Computed values

Within PBE+D3, heazlewoodite (Ni3S2) (remark: D3 may have made this false) is found to have a magnetic moment of 0.00 μB per atom.

Mn2Mo3O8 (space group P63mc) was studied in RPBE, where its magnetic moment equals 0.00 μB per atom.

CsCl-type ZrIr was studied in r2SCANh, where its magnetic moment equals 0.22 μB per atom.

LiCa3OsO6 (space group R-3c) was studied in SCAN (remark: in its own antiferromagnetic order), where its magnetic moment equals 0.00 μB per atom.

Ba4Ru3O10 (space group Cmce) was studied in vdW-DF3-opt2 (remark: in its own antiferromagnetic order), where its magnetic moment equals 0.00 μB per atom.

rutile OsO2 was studied in LAK (remark: in its own antiferromagnetic order), where its magnetic moment equals 0.00 μB per atom.

Within HSE06+D3, CsGdZnTe3 (space group Cmcm) (remark: in its own antiferromagnetic order) is found to have a magnetic moment of 0.00 μB per atom.

Fe3P (space group I-4) was studied in PBE0, where its magnetic moment equals 2.24 μB per atom. When Fe3P (I-4) is measured, the saturation moment per atom is 1.44 μB (saturation, extrapolated).